crystal  symmetry  system  method  result
alpha-LiFeO2-type InLiO₂  -  -  DFT-r2SCAN  lowest zone-center optical phonon frequency (negative if imaginary) 129.3 cm-1
SnCsClI₂  Pmmm  -  PET-MAD-S 1.6 (machine-learned potential)  lowest zone-center optical phonon frequency (negative if imaginary) -82.50 cm-1
RuNbO4  Cmmm  -  MACE-MPA-0 (machine-learned potential)  lowest zone-center optical phonon frequency (negative if imaginary) -99.71 cm-1
ordered In₀.₅Ga₀.₅Te  R3m  -  SevenNet-l3i5+D3(BJ) (machine-learned potential)  lowest zone-center optical phonon frequency (negative if imaginary) 30.71 cm-1
MoRuN₂  P3m1  -  PET-OMat-S (machine-learned potential)  lowest zone-center optical phonon frequency (negative if imaginary) 80.63 cm-1
PtGe₃Se₂Te₂  C2/m  -  MACE-MPA-0 (machine-learned potential)  lowest zone-center optical phonon frequency (negative if imaginary) -70.89 cm-1
CdN₂  I4/mmm  -  PET-MAD-S 1.6 (machine-learned potential)  lowest zone-center optical phonon frequency (negative if imaginary) -39.25 cm-1
NiO  P42/mmc  +2% uniaxial strain along [100], other dimensions held  DFT (LDA)  lowest zone-center optical phonon frequency (negative if imaginary) 221.2 cm-1
PdLi  P6̄m2  -  DFT-r2SCAN  lowest zone-center optical phonon frequency (negative if imaginary) 198.0 cm-1
ordered Mg₀.₅Zn₀.₅O  R3̄m  -2.25% uniaxial deformation along [0001]  DFT-r2SCAN  lowest zone-center optical phonon frequency (negative if imaginary) 178.3 cm-1; one-third of the trace of the high-frequency dielectric tensor 3.696
Mg5ZnO6  P31m  at 15 GPa  DFT-PBEsol  lowest zone-center optical phonon frequency (negative if imaginary) 151.2 cm-1; one-third of the trace of the high-frequency dielectric tensor 3.161; mean long-wavelength refractive index 1.778; birefringence n∥ − n⊥ relative to the optic axis 0.028
2H-SnS₂  -  under biaxial strain of +1% in the (0001) plane  r2SCAN+rVV10  lowest zone-center optical phonon frequency (negative if imaginary) 206.1 cm-1
SnCdCu₂O₄  C2/m  -  MACE-MPA-0 (machine-learned potential)  lowest zone-center optical phonon frequency (negative if imaginary) 65.78 cm-1
Th₂Si  I4/mcm  -  DFT-PBEsol  lowest zone-center optical phonon frequency (negative if imaginary) -43.15 cm-1
AgTiCo6C2  P4/mmm  -  MACE-MPA-0 (machine-learned potential)  lowest zone-center optical phonon frequency (negative if imaginary) 82.70 cm-1
CuPt-ordered GaP₀.₅As₀.₅  -  under biaxial strain of -1% in the (0001) plane  MACE-MPA-0 (machine-learned potential)  lowest zone-center optical phonon frequency (negative if imaginary) 74.44 cm-1
C  -  freestanding sheet, uniaxial ΔL/L0 = -1% along the in-plane direction orthogonal to a shortest lattice vector  PET-OMAD-S (machine-learned potential)  lowest zone-center optical phonon frequency (negative if imaginary) 871.4 cm-1
Ti₅HfN₆  P1̄  -  GFN1-xTB (tight binding)  lowest zone-center optical phonon frequency (negative if imaginary) 107.9 cm-1
ZnAu₃  Pm3̄m  -  DFT-PBEsol  lowest zone-center optical phonon frequency (negative if imaginary) 69.68 cm-1
FeAl  Pm-3m  +2.4% biaxial strain in the (001) plane, other dimensions held  MEAM (force field)  lowest zone-center optical phonon frequency (negative if imaginary) 231.4 cm-1
InAuO₃  C2/c  -  SevenNet-0 (machine-learned potential)  lowest zone-center optical phonon frequency (negative if imaginary) 79.39 cm-1
tetragonal HfO₂  -  +3% uniaxial deformation along [100]  DFT-PBE  lowest zone-center optical phonon frequency (negative if imaginary) -111.0 cm-1
CuAu-ordered In₀.₅Ga₀.₅Sb  -  -  DFT-r2SCAN  lowest zone-center optical phonon frequency (negative if imaginary) 44.70 cm-1
Sn₂LaNaO₆  I4̄2m  -  SevenNet-l3i5+D3(BJ) (machine-learned potential)  lowest zone-center optical phonon frequency (negative if imaginary) -138.5 cm-1